DFT results

compound, symmetry, theory, computed band gap [eV]
monoclinic HfZnIn2N4, Pm, revTPSS, 0.47
tetragonal ZnAu2GeTe4, I-4, HISS, 0.45